{"formula": "clean GaN(10-10)", "case": "band of the Ga-O stretch of OH bonded to Ga (one mode per cell) at the reacting site after the step H2O(g) → OH* + H* (at two bonded surface atoms (bare Ga and bare N)), 1.3 nm² cell", "xc": "rev-vdW-DF2", "remark": "the product may have lower forms", "mean internuclear distance r of the bonds taking part in the stretch [angstrom]": 1.816}
{"formula": "bare TiN(100)", "case": "reaction Mo(PhEt)2 → Mo(PhEt)* + PhEt* (Mo(PhEt)2 = bis(ethylbenzene)molybdenum) at a full inhibitor layer of acetic acid (bound by AcOH → C2H3O2* + ½ H2; 5.6 per nm²), less one molecule per cell,, 1.78 nm² cell", "xc": "r2SCAN+rVV10", "remark": "not checked against measurements; a spectator ligand has slipped on or left its metal; from a constrained structure, not a true saddle", "energy of the transition state with respect to the separated reactants [eV]": 1.78, "energy barrier with respect to the adsorbed state [eV]": 2.86, "ETS(inhibited) − ETS(uninhibited), each at its best site [eV]": 1.81}
{"formula": "dissociation of adsorbed Co(CH3C(O)CHC(CH2)O) into adsorbed Co and adsorbed CH3C(O)CHC(CH2)O on Al/Co-terminated CoAl(110)", "xc": "harmonic transition-state theory on r2SCAN+rVV10//rev-vdW-DF2", "remark": "the same calculation in rev-vdW-DF2 missed its lab check on barriers; the energy of spin polarization is rev-vdW-DF2's; the program warned about an electronic state; the saddle has no imaginary mode on a rigid slab; may be too high, as its change with spin is borrowed; the slab's lower magnetic state isn't used", "log10 of the backward rate constant in site⁻¹ s⁻¹ at 300 °C and unit coverages": 9.4}
{"formula": "gas-phase reaction CdMe2 + HF → CdMeF + CH4", "xc": "transition-state theory on PBE0-D3(BJ)", "remark": "not checked against measurements; the barrier from the reactants' complex may be much higher", "common logarithm of the pseudo-unimolecular rate constant in s⁻¹ at 200 °C with the co-reactant at 100 Pa": 0.7, "common logarithm of the pseudo-unimolecular rate constant in s⁻¹ at 300 °C with the co-reactant at 100 Pa": 1.3, "common logarithm of the pseudo-unimolecular rate constant in s⁻¹ at 400 °C with the co-reactant at 100 Pa": 1.7}
{"formula": "gaseous PO(OH)", "case": "name: hydroxooxophosphorus", "xc": "ωB97M-V without VV10//ωB97X-D3(BJ)", "μ [D]": 1.71}
{"formula": "polar orthorhombic (Pca21) ZrO2 with Sc on 12.5% of the cation sites and Ta on 12.5% of the cation sites", "case": "stress-free, one quasi-random Zr24Sc4Ta4O64 cell, uniform polarization reversal with the polar and spacer layers swapping roles", "xc": "DFT (PBEsol)", "remark": "not checked against measurements", "energy of the polarization-reversed state with respect to the starting state, for a fixed dopant arrangement [meV per formula unit]": 2.1, "spontaneous polarization Ps (half the switched charge along c) [μC/cm²]": 54.9}
{"formula": "bare Mo(110)", "case": "dicarbonyl(methylcyclopentadienyl)(nitrosyl)molybdenum adsorbed on a full inhibitor layer of acetylacetone (enol) (bound by Hacac → C5H7O2* + ½ H2; 3.3 per nm²), 1.54 nm² cell", "xc": "transition-state theory on optB88-vdW//r2SCAN+rVV10", "remark": "not checked against measurements; with estimated vibrations", "activation energy of non-dissociative desorption at 250 °C (Arrhenius) [eV]": 0.66, "log10 of the molecular desorption rate constant in s⁻¹ at 150 °C": 10.0, "log10 of the molecular desorption rate constant in s⁻¹ at 250 °C": 11.5, "log10 of the molecular desorption rate constant in s⁻¹ at 350 °C": 12.5}
{"formula": "Al2O3(0001) (α phase, clean surface)", "case": "intact adsorbed pyrrole, at a coverage of 0.73/nm²", "xc": "r2SCAN on r2SCAN+rVV10 geometries", "ΔE_vac (adsorbate-covered minus adsorbate-free surface) [eV]": -0.20}
{"formula": "amorphous InGaZnO_x (In/Ga/Zn molar ratio 5/1/6)", "case": "In atom (neighbours O at 2.04, 2.05, 2.06 and 2.07 Å; nearest metal Zn at 3.10 Å; 4.34 Å from the defect) at an O vacancy holding one H (charge 0; as H on metal; the missing O was bonded to 1 In and 3 Zn; nearest metals Zn at 1.9 Å, Zn at 2.0 Å, In at 2.2 Å, Zn at 2.2 Å and Zn at 3.1 Å)", "xc": "LAK on r2SCAN geometries", "remark": "a learned potential made the glass; it may ionize in a larger cell; this form is never the stable one in HSE06", "site-projected s spin magnetisation (PAW sphere) [electrons]": 0.008, "on-site p spin magnetisation within the PAW radius [electrons]": 0.003, "l = 2 spin population in the atom's PAW augmentation sphere [electrons]": 0.000}
{"formula": "wurtzite AlN", "sg": "P63mc", "case": "H migration by the interstitial mechanism, path: the lowest for long-range travel within one plane, charge +1", "xc": "DFT (PBEsol)", "remark": "a rival form or path lies close; not checked against measurements", "lowest eigenvalue of the saddle-point elastic dipole tensor relative to the orientation-averaged ground state (positive for lattice expansion) [eV]": -11.1, "middle eigenvalue of ΔP = P_saddle − ⟨P_ground state⟩, with ⟨ ⟩ the average over orientations (positive for lattice expansion) [eV]": -2.4, "highest principal value of the activation elastic dipole tensor (saddle point minus orientation-averaged ground state, positive for expansion) [eV]": -1.4}
{"formula": "gas-phase dissociative ionization e⁻ + SnH3(tBu) → SnH3 + tBu⁺ + 2 e⁻", "xc": "r2SCAN-D4//ωB97X-D3(BJ)", "remark": "not checked against measurements", "thermodynamic threshold energy at 0 K [eV]": 8.94}
{"formula": "C on O's site in a stack of monoclinic HfO2(001) between Ti3AlC(001) electrodes", "case": "1.5 Å from the electrode's outer plane at interface 1, at a site bonded to 2 Hf + 1 Ti, 7.5×10¹³ per cm²", "xc": "HSE06 hybrid DFT", "remark": "one site in one model; the defect moves or rebonds away from this site; run without spin; not checked against measurements", "E^f(EF = EF,electrode) with atomic chemical potentials μ from graphite and molecular O2 [eV]": 4.42}